crystal & space group & system & theory & remark & result \\
\hline
SiGe (F-43m) with B replacing 3.7% of the Si atoms (8.7×10²⁰ cm⁻³) & - & non-SOC calculation, ordered alloy host at its undoped r2SCAN lattice constants, periodic neutral impurity array & TASK on r2SCAN geometries & not checked against measurements & E_F depth below E_V (undoped host in the RBA, same hole density p) 0.364 eV; Fermi-level DOS of the undoped crystal in the rigid-band approximation (RBA) at the same hole density p 3.9e+21 per eV per cm³ \\
bare Co(0001) & - & reaction MoOCl4 → MoCl4* + O*, 0.84 nm² cell, gas at 10 Pa & transition-state theory on rev-vdW-DF2//r2SCAN+rVV10 & this method missed its lab check on sticking probabilities; other bonds change too; the adsorbed molecule has a nearly broken bond; the path was followed in a higher electronic state; with estimated vibrations & log10 k_fwd (k_fwd in s⁻¹, adsorbed reactant) at 250 °C 5.8 \\
amorphous form of InGaZnO4 & - & O atom (bonded to 4 In at 2.11 to 2.35 Å), melt-quench model no. 8, without defects & DFT (r2SCAN) & such values missed their lab check; a learned potential made the glass & NQCC C_Q for ¹⁷O 2.69 MHz; electric field gradient asymmetry parameter 0.85 \\
step in which adsorbed Ru(C2H5) and adsorbed O react to give adsorbed Ru(CH3CH) and adsorbed OH on Ru(10-11) & - & - & rev-vdW-DF2 & this method missed its lab check; the barrier may be too low, as DFT didn't follow the whole path & reaction barrier referenced to the separately adsorbed reactants 1.47 eV \\
an isolated pair of neutral K and Sr atoms & - & lowest electronic state found, classical scattering by the repulsive part of the potential, by centre-of-mass energy & scalar-relativistic PBE0 & not checked against measurements & MTCS at 100 eV 4.53 Å²; MTCS at 300 eV 2.58 Å²; MTCS at 1000 eV 1.24 Å²; MTCS at 3000 eV 0.591 Å² \\
α-quartz silica & P3_221 & C(O)-C(Si) associate, charge +1, C1 symmetry, local vibrational mode: the 3rd highest of 3 & DFT (r2SCAN) & may lie within the host's longitudinal optical band & mode kinetic energy fraction on O at 1.35 Å from the defect's C 0.37; proportion of the vibrational mode's kinetic energy carried by the defect C with the larger separation from its closest O 0.33; fractional contribution to the mode's kinetic energy from the defect carbon atom whose nearest oxygen neighbour is closer 0.09; fraction of the mode's kinetic energy on an O atom 1.28 Å from the defect's C (larger fraction of 2 such atoms) 0.03; KE(O)/KE(mode) for O at 1.28 Å from defect C (lower ratio of 2 such atoms) 0.03; tilt of the mode eigenvector away from the c axis at the defect C lying further from its nearest O neighbour 63 deg \\
(111) SrTiO3/CaZrO3 perovskite SL & - & 3 and 1 cation planes in turn, stress-free, space group R3, pseudocubic axes a ≤ b ≤ c & r2SCAN+rVV10 & not checked against measurements; omits the quantum motion that keeps real SrTiO3 non-polar & average a-axis polar displacement of titanium atoms 0.063 Å; average polar displacement of Ti along b 0.063 Å; mean Ti polar displacement ⟨u_c⟩ 0.063 Å \\
H-terminated Si(001)-(2×1) & - & reaction Si2H6(g) + H* → SiH3* + SiH4(g) (exchange with a surface group; the molecule's Si atom gives one of its own H atoms to the leaving group, and takes the surface's) at a surface Si atom, in-plane supercell area 2.36 nm² & transition-state theory on r2SCAN+rVV10 & not checked against measurements & log10 of the rate constant in s⁻¹ from the adsorbed state at 800 °C 4.0 \\
the reaction Ni(CH2CHCH2)Cp(g) + 3 SiH2I2(g) → NiSi2(s) + CpH(g) + CH3CHCH2(g) + SiI2(g) + 4 HI(g) & - & - & ωB97M(2) with measured sublimation enthalpies and rev-vdW-DF2's formation energy of the solid & the same calculation in ωB97M-V missed its lab check & enthalpy change of the reaction at 298 K 3.08 eV \\
formation of Sn(OH)3(OOH) and Si(OH)4 from H2O2 and Sn(OH)3(OSi(OH)3) in an aqueous medium & - & 1 M undissociated species in pure water, implicit solvent only & PBE0-D3(BJ)/SMD//B3LYP-D4 & checked against only a few measurements & G(products) − G(reactants) at 25 °C 14.6 kJ mol⁻¹ \\
gaseous FeCpH(CO)2 & - & name: dicarbonyl(cyclopentadienyl)hydridoiron & binary-encounter-Bethe (BEB) theory on Hartree-Fock orbitals with an ωB97M-V threshold & not checked against measurements; Hartree-Fock's electronic state may differ from DFT's & σ_ion (total, electron impact, 8 eV) 0.0527 Å²; σ_ion (total, electron impact, 10 eV) 0.852 Å²; σ_ion (total, electron impact, 12 eV) 1.72 Å²; σ_ion (total, electron impact, 15 eV) 3.07 Å²; σ_ion (total, electron impact, 20 eV) 6.19 Å²; σ_ion (total, electron impact, 30 eV) 11.9 Å² \\
AlH2Cl* → AlHCl* + H* on Al/Co-terminated CoAl(110) & - & - & harmonic transition-state theory on rev-vdW-DF2 & this method missed its lab check on barriers & log10 of the forward rate constant in s⁻¹ at 200 °C 13.0; log10 of the forward rate constant in s⁻¹ at 300 °C 13.1; log10 of the forward rate constant in s⁻¹ at 400 °C 13.1; base-10 logarithm of the per-site reverse rate constant in s⁻¹ at 300 °C and unit coverages 11.6; log10 γ at 300 °C, γ = reaction probability per gas-surface collision 0.0 \\
Ge interstitial in a-Ta4N5 & - & largest-void insertion with ionic relaxation, mean of the per-site values & PBEsol on r2SCAN geometries & the same calculation in r2SCAN missed its lab check; a learned potential made the glass; other atoms move most in some hops; the glass settled further at some sites; some hops end in hardly any well; single hops understate the barrier to diffusion & lowest single-hop migration barrier 2.01 eV; E_sol at the saddle point of the easiest hop, referenced to bulk Ge 2.78 eV \\
amorphous In-Zn oxide (In:Zn = 1:5) & - & H atom (neighbours Zn at 1.64 Å (which has 4 O), Zn at 1.66 Å (3 O); nearest O at 2.38 and 2.42 Å) at interstitial H (charge -1; as H on metal; nearest metals Zn at 1.6 Å, Zn at 1.7 Å, Zn at 2.7 Å, Zn at 2.7 Å and Zn at 2.8 Å) & LAK on r2SCAN geometries & such values missed their lab check, which had only other elements; a learned potential made the glass; usually not the lowest form at this charge; the sign means little, as η is near 1 & ²H quadrupole coupling C_Q (eQV_zz/h) 0.048 MHz; electric field gradient asymmetry parameter 0.95 \\
C54 TiSi2(001) under a thin melt-quenched Ru layer & - & layer of 30 atoms per nm², mean of 2 samples, 157 Å² surface cell, with a the shortest axis and c the longest & DFT (r2SCAN) & a learned potential made the layer; the bare face reconstructs in this cell & d(Si–Ru), mean over bonds between added atoms and substrate 2.52 Å; d(Ti–Ru), mean over bonds between added atoms and substrate 2.64 Å \\
aluminum at the symmetric [1-10] tilt boundary Σ3 (112) of fcc iridium & - & solute in place of Ir, solute density per area 2.76 nm⁻² & DFT (r2SCAN) & - & minimum Al-Ir distance 2.60 Å; Bader partial charge on the Al solute 2.30 e; expansion normal to the boundary relative to the clean boundary -0.03 Å \\